Computed values

Within r²SCAN+rVV10, Zn at the Cu position (site 1 of 3) in triclinic Mo$_2$Cu$_3$O$_9$ [P$\bar{1}$] (1 in every 6 substituted) is found to have a net spin moment of the cell of 5 μB and a largest spin moment on one atom of 0.680 μB. Bi at the Sn position in ilmenite SnCdO$_3$ (1 in every 8 substituted) was studied in WC (remark: doubtful), where its net spin moment of the cell equals 0.481 μB and its largest spin moment on one atom equals 0.069 μB. Sb at the Sn position (next to 6 Se) in trigonal SnHfS$_2$Se$_2$ [P3m1] (1 in every 8 substituted) was studied in HSE06+D3(BJ) (remark: doubtful), where its net spin moment of the cell equals 0.500 μB and its largest spin moment on one atom equals 0.091 μB. Within HSE, Cd at the Al position (site 1 of 3) in rhombohedral Al$_3$InN$_4$ [R3m] (1 in every 12 substituted) (remark: doubtful) is found to have a net spin moment of the cell of 1 μB.